Computed values

According to DFT (PBEsol), VCu3Se4 (space group Imm2) has an average DOS within approximately ±0.4 eV of the Fermi level of 0.435 states/eV per atom. At the DFT-LDA level, ordered Hf0.5Zr0.5NbGa (space group P4/mmm) shows an average DOS within approximately ±0.4 eV of the Fermi level of 0.775 states/eV per atom. At the TM level, ordered Hf2IrAs0.75P0.25 (space group Cm) shows an average DOS within approximately ±0.4 eV of the Fermi level of 0.571 states/eV per atom. At the DFT (r2SCAN) level, SrMg2Ir4Si4 (space group I-42m) (at 5 GPa) shows an average DOS within approximately ±0.4 eV of the Fermi level of 0.361 states/eV per atom.